Nb3B3C in Cmcm; r²SCAN; elastic constant (C44): 181 GPa; elastic constant (C55): 259 GPa; elastic constant (C66): 192 GPa
(C₄H₈O₂S₂)(C₄H₆O₄) in P1̄, triclinic; r²SCAN+rVV10; nearest neighbours (H–O): 1.01 Å; nearest neighbours (C–H): 1.09 Å; nearest neighbours (C–O): 1.22 Å; nearest neighbours (O–S): 1.52 Å
Bi1 O6 Ru1 Sr1 in P3̄1c, trigonal; HSE06; calculated least direct gap: 2.25 eV
Ag3 Ca4 Pd1 in P4/mmm, tetragonal; r²SCAN; plasma frequency: 5.51 eV; rms Fermi velocity: 6.83 ×10⁵ m/s; resistivity times mean free path: 12.7 ×10⁻¹⁶ Ω m²; lowest plasma frequency: 5.40 eV; highest plasma frequency: 5.57 eV; resistivity times mean free path along best axis: 12.1 ×10⁻¹⁶ Ω m²
C₄H₈BF₄LiO in P2₁/c, monoclinic; r²SCAN+rVV10; electrons per atom (filled shells, O 2p): 4.4; band centre from the valence band top (filled shells, O 2p): -3.16 eV; electrons per atom (filled shells, F 2p): 5.6; band centre from the valence band top (filled shells, F 2p): -4.70 eV
ZrTi2Ir3 in P4/mmm; r²SCAN; permittivity at 633 nm (ε1): 15; permittivity at 633 nm (ε2): 33
Co1 Rh1 Ta1 in P6₃/mmc, hexagonal; r²SCAN; bulk modulus: 251 GPa
Co2 Mn1 Sn1 in P4/mmm, tetragonal; r²SCAN; shear modulus: 89.6 GPa; Young's modulus: 224 GPa; Poisson ratio: 0.25; density: 9.11 g/cm³; hydrostatic bulk modulus: 151 GPa; universal anisotropy index: 0.71
Ca1 N6 Y2 Zr3 in C2/m, monoclinic; r²SCAN; interband ε2 (0.5 eV): 9.0; interband ε2 (0.75 eV): 3.2; interband ε2 (1 eV): 1.7; interband ε2 (1.25 eV): 1.0; interband ε2 (1.5 eV): 0.65; interband ε2 (2 eV): 0.44
Ca1 In4 O8 Y1 in R3m, rhombohedral; r²SCAN; interband ε2 (0.5 eV): 0.00; interband ε2 (0.75 eV): 0.00; interband ε2 (1 eV): 0.03; interband ε2 (1.25 eV): 0.38; interband ε2 (1.5 eV): 3.5; interband ε2 (2 eV): 1.1
Ni2 Rh3 Sr1 in P6/mmm, hexagonal; r²SCAN; quadrupole coupling size (Ni): 3.17 MHz; highest NQR line (Ni): 1.59 MHz; field gradient Vzz (Rh): 3.45 ×10²¹ V/m²; field gradient's asymmetry (Rh): 0.26
Hf2Co3Ni in R-3m; r²SCAN; unscreened plasma energy of free electrons: 3.41 eV; lowest plasmon: 16.23 eV; plasmonic quality −ε1/ε2 at 633 nm: 0.10; sunlight absorbed by an opaque piece: 38 %; daylight through a 10 nm film: 16 %; width of hyperbolic range: 0.00 eV